Calculated properties

| Crystal | Symmetry | System | Method | Remark | Result |
|---|---|---|---|---|---|
| ordered Ag2Te0.75Se0.25 | P1, triclinic | hole transport | r2SCAN + SOC | The undoped crystal's own electrons and holes change the coefficient by 10 μV/K or more up to 10¹⁹ per cm³ at 600 K and up to 10²⁰ at 900 K, and the second set's often at heavier doping and lower temperature too. Those values, of which some even have their sign reversed, hang on the gap, and on giving electrons and holes the same relaxation time. r2SCAN usually makes a gap too narrow. HSE06 gives these bands a gap of 0.56 eV | maximum S²σ/τ at 900 K 29 ×10¹⁰ W/(m K² s) |
| AuMo6Se6 | C2/m | - | r2SCAN+rVV10 | - | Au-site Vzz -25.1 ×10²¹ V/m²; electric field gradient asymmetry η at the gold nucleus 0.09; unsigned quadrupole coupling constant (QCC) of Au 332 MHz; highest NQR transition frequency for Au 166 MHz |
| Mn2FeIrP2 | Pmc21 | 193Ir Mössbauer spectrum | DFT-r2SCAN | - | quadrupole splitting ΔEQ of Ir -0.75 mm/s; Ir-site Vzz -4.87 ×10²¹ V/m²; electric field gradient asymmetry η at the iridium nucleus 0.02 |
| Pt2Au | I4/mmm, tetragonal | 197Au Mössbauer spectroscopy | DFT-r2SCAN | - | quadrupole splitting ΔEQ of Au -0.18 mm/s; Au-site Vzz -1.73 ×10²¹ V/m²; electric field gradient asymmetry η at the gold nucleus 0.00 |
| Ruddlesden-Popper SrLa2Al2O7 | - | vanadium on the aluminum site | r2SCAN with HSE06 band edges | - | ZPL (e⁻ capture at q = +2) 2.20 eV; relaxation energy E_rel (electron capture, initial charge +2) 0.98 eV; mean phonon energy of the q → q − 1 electron-capture transition with q = +2 79 meV; lower limit of the Huang-Rhys parameter for electron capture at q = +2 12.3; classical ΔEb for nonradiative electron capture at charge +2 0.39 eV; emission peak energy for radiative electron capture in charge state +2 1.23 eV |
| barium vanadium sulfide (BaVS3) | Cc, monoclinic | - | DFT-r2SCAN | - | one-dimensional r.m.s. amplitude of vibration of barium atoms at 298 K 0.125 Å; one-dimensional r.m.s. amplitude of vibration of vanadium atoms at 298 K 0.093 Å; one-dimensional r.m.s. amplitude of vibration of sulfur atoms at 298 K 0.115 Å |
| Ti2Mn2CoIrGe2 | P-4m2, tetragonal | - | DFT-r2SCAN | - | Ir-site Vzz 1.86 ×10²¹ V/m²; electric field gradient asymmetry η at the iridium nucleus 0.00; unsigned quadrupole coupling constant (QCC) of Ir 36.8 MHz; highest NQR transition frequency for Ir 18.4 MHz |
| Sr2MnZrS5 | Cmc2_1, orthorhombic | - | DFT-r2SCAN | - | rms displacement u_rms of Zr along [100] at T = 298 K 0.093 Å; RMS atomic displacement (Zr, b axis, 298 K) 0.090 Å; root-mean-square displacement of zirconium along the c axis at 298 K 0.106 Å; rms displacement u_rms of S along [100] at T = 298 K 0.092 Å; RMS atomic displacement (S, b axis, 298 K) 0.098 Å; root-mean-square displacement of sulfur along the c axis at 298 K 0.104 Å |
| MgTaPt6 | P4/mmm | - | DFT-r2SCAN | - | unsigned quadrupole coupling constant (QCC) of Ta 173 MHz; highest NQR transition frequency for Ta 37.0 MHz |
| Sc5In2Sb | I4/mcm, tetragonal | - | DFT-r2SCAN | - | spin-wave stiffness constant D 651 meV Å²; exchange stiffness constant 3.2 pJ/m |
| wolframite-type iron vanadate | - | - | r2SCAN + SOC | - | magneto-crystalline anisotropy energy density K_MCA 0.18 MJ/m³; MAE 0.067 meV per magnetic atom |
| Mn4AuAlC2 | P-6m2 | 197Au Mössbauer spectrum | DFT-r2SCAN | - | quadrupole splitting ΔEQ of Au -1.73 mm/s; Au-site Vzz -16.3 ×10²¹ V/m²; electric field gradient asymmetry η at the gold nucleus 0.00 |
| BaBe2MnF8 | C2/m | - | r2SCAN + SOC | - | magneto-crystalline anisotropy energy density K_MCA 0.0076 MJ/m³; MAE 0.0080 meV per magnetic atom |
| ordered BiSbTe1.5Se1.5 | R3m, rhombohedral | hole transport | HSE06 + SOC | - | thermoelectric power (TEP) at 300 K with doping of 1e+19 per cubic centimetre 143 μV K⁻¹; thermoelectric power (TEP) at 300 K with doping of 1e+21 per cubic centimetre 19 μV K⁻¹ |
| MgFe2PdO6 | R3, rhombohedral | - | r2SCAN + SOC | - | magneto-crystalline anisotropy energy density K_MCA 0.032 MJ/m³; MAE 0.010 meV per magnetic atom |
| IrPtAg | P4/nmm, tetragonal | - | DFT-r2SCAN | - | Ir-site Vzz -4.54 ×10²¹ V/m²; electric field gradient asymmetry η at the iridium nucleus 0.00; unsigned quadrupole coupling constant (QCC) of Ir 89.5 MHz; highest NQR transition frequency for Ir 44.8 MHz; Pt-site Vzz 3.67 ×10²¹ V/m²; electric field gradient asymmetry η at the platinum nucleus 0.00 |
| barium orthogermanate (Ba2GeO4) | P2_1/c, monoclinic | hole transport | HSE06 + SOC | - | maximum S²σ/τ at 900 K 11 ×10¹⁰ W/(m K² s) |
| Ce2H4Se | R-3m, rhombohedral | - | DFT-r2SCAN | - | in-plane (ab) electron effective mass 9.4 m0; me*[001] 5.2 m0 |
| AcBi3S6 | P2_1/m, monoclinic | manganese on the bismuth site, 2e (0.34, 0.25, 0.9), under optimal growth conditions for forming this defect | r2SCAN+rVV10 with HSE06 band edges | further charges may be stable | E_form (EF at midgap) 0.68 eV |
| PtIrO4 | Cmmm, orthorhombic | - | DFT-r2SCAN | - | paramagnetic Curie–Weiss temperature 4.6 K |
| Ra2AmTaO6 | R-3, rhombohedral | - | DFT-r2SCAN | - | magnitude of the spin contribution to the americium magnetic moment in the presence of SOC 5.17 μB; net spin magnetic moment including spin–orbit interaction 5.82 μB per formula unit |
| Pd2IrS2 | Ibam | - | DFT-r2SCAN | - | Ir-site Vzz 9.02 ×10²¹ V/m²; electric field gradient asymmetry η at the iridium nucleus 0.15; unsigned quadrupole coupling constant (QCC) of Ir 178 MHz; highest NQR transition frequency for Ir 89.3 MHz |
| Ca3Pb | Pm-3m, cubic | - | HSE06 + SOC | - | S (undoped, τ ∝ 1/DOS, 300 K) -50 μV K⁻¹; S (undoped, τ ∝ 1/DOS, 600 K) -77 μV K⁻¹; S (undoped, τ ∝ 1/DOS, 900 K) -82 μV K⁻¹ |
| double perovskite Sr2CoNbO6 | Fm-3m, cubic | temp. 600 K | r2SCAN+U | - | κph 3.9 W/(m·K); lattice contribution to thermal conductivity in the isotopically pure limit 3.9 W/(m·K); κ_lat (grain size 100 nm) 3.7 W/(m·K); lattice thermal diffusivity 1.2 mm²/s; Cv-weighted anharmonic phonon linewidth as % of frequency 4.6; cubic force at classical thermal amplitudes (% of harmonic) 19 |
| LiGeBO4 | I-4, tetragonal | aluminum on the germanium site, under the most favorable growth conditions for the defect | r2SCAN with HSE06 band edges | further charges may be stable | defect formation energy ΔHD,q (q = 0, EF = EV) 1.68 eV; defect formation energy ΔHD,q (q = -1, EF = EV) 3.96 eV |
| Ba2GeP2 | P2_1/c, monoclinic | - | r2SCAN + SOC | The undoped crystal's own electrons and holes change the coefficient by 10 μV/K or more up to 10¹⁸ per cm³ at 600 K and up to 10¹⁹ at 900 K, and the second set's often at heavier doping and lower temperature too. Those values, of which some even have their sign reversed, hang on the gap, and on giving electrons and holes the same relaxation time. r2SCAN usually makes a gap too narrow. HSE06 gives these bands a gap of 0.94 eV | intrinsic conductivity per unit relaxation time (σ/τ) at T = 300 K 4.4e-06 ×10¹⁸ per Ω m s |
| ZrCo5 | P6/mmm | - | r2SCAN + SOC | - | orbital moment per Zr atom (M ∥ c) -0.025 μB; local orbital moment on Zr for spin quantisation along the a axis -0.028 μB |
| BaOs2Si2 | Fddd, orthorhombic | 189Os Mössbauer spectroscopy | DFT-r2SCAN | - | Os isomer shift relative to a ¹⁸⁹Ir source -0.23 mm/s; quadrupolar coupling constant at the Os nucleus 19.82 mm/s; Os-site Vzz 27.8 ×10²¹ V/m²; electric field gradient asymmetry η at the osmium nucleus 0.40 |
| Y2Pt2Al3 | C2/m, monoclinic | - | DFT-r2SCAN | - | Pt-site Vzz 6.41 ×10²¹ V/m²; electric field gradient asymmetry η at the platinum nucleus 0.41 |
| Mn2Pd9Au | P4/mmm, tetragonal | - | DFT-r2SCAN | - | Au-site Vzz 1.73 ×10²¹ V/m²; electric field gradient asymmetry η at the gold nucleus 0.00 |
| tetragonal AlGaAs2(112) [zincblende (110)]/cubic Bi12GeO20(110) heterointerface | - | - | r2SCAN+rVV10 with HSE06 band edges | this method missed its lab check | conduction band offset ΔEc (positive if lower in Bi12GeO20) 0.01 eV |
| hexagonal Pd2Si(10-10) on a monoclinic SrSiO3(10-1) substrate | - | - | r2SCAN+rVV10 with HSE06 band edges | this method failed a lab check: a barrier's change between two metals on one substrate | n-type Schottky barrier 1.84 eV; p-type Schottky barrier 4.61 eV |